Simulation summary

Crystal & Space group & System & Method & Remark & Result & measured \\
\hline
Cu$_5$Al$_2$Si & I4/mmm & (100) surface, 5.6 Å thick layer & r²SCAN & - & DOS within ~0.2 eV of E$_F$ 0.324 states/eV per atom & - \\
KLi$_2$Au$_3$P$_2$ & R$\bar{3}$m & - & GGA-PBEsol & - & crystallographic density D$_x$ 7.132 g/cm³; nearest-neighbor distance averaged over all atoms 2.576 angstrom; unit cell dimension a 5.669 angstrom; lattice constant c 17.72 angstrom; mean nearest-neighbour (NN) distance of lithium for a coordination number of 14 3.256 angstrom & - \\
bcc vanadium & - & (001) surface, 7.4 Å thick layer & GGA-PBEsol & - & surface energy per unit area 2.67 J m⁻² & V (bcc, Im-3m): mean surface energy = 2.5 J/m² \\
Ti4Ir2Co & R-3m & (0001) surface, 13.8 Å film & HISS & doubtful: it includes the strain energy of another functional's geometry & surface energy per unit area 1.60 J m⁻² & - \\
ordered Cd$_{1.5}$Hg$_{0.5}$GeTe$_4$ & C2 & - & r2SCAN+rVV10 & doubtful: it includes the strain energy of another functional's geometry & formation energy per atom -0.24 eV atom⁻¹ & - \\
ordered Na$_{0.5}$Li$_{0.5}$H$_3$Si$_2$O$_6$ & Cc & - & r²SCAN & - & formation energy per atom -2.19 eV atom⁻¹ & - \\
Ti$_8$C$_3$N$_4$ & C2/m & B$_\text{C}$ center (site 2 of 2), sublattice concentration 1/6 & r²SCAN & - & substitutional energy 1.05 eV & - \\
ScAlAs$_2$S$_8$ & P$\bar{4}$ & - & HSE & - & crystallographic density D$_x$ 2.516 g/cm³; nearest-neighbor distance averaged over all atoms 2.205 angstrom; mean nearest-neighbour (NN) distance of scandium for a coordination number of 4 2.459 angstrom; mean nearest-neighbour (NN) distance of aluminum for a coordination number of 4 2.278 angstrom & - \\
LiZrSe$_2$ & - & (11$\bar{2}$0) surface slab, approximately 11 Å thick, with Te on the outermost Se sites & HSE & - & DOS within ~0.2 eV of E$_F$ 0.236 states/eV per atom & - \\
ordered Si$_{0.5}$Ge$_{0.125}$Sn$_{0.375}$ & Cmm2 & V$_\text{Sn}^{×}$ center (next to 2 Si and 2 Sn), 32-atom cell, chemical potentials of the pure elements & PET-OMat-S (machine-learned potential) & - & defect formation energy 1.69 eV & - \\
HfTiP & P31m & V$_\text{Ti}^{×}$ center, 27-atom supercell & optB88-vdW & - & DOS within ~0.4 eV of E$_F$ 0.594 states/eV per atom & - \\
ZrAgIn$_2$ & P4/mmm & - & GGA-PBEsol & - & DOS within ~0.4 eV of E$_F$ 0.395 states/eV per atom & - \\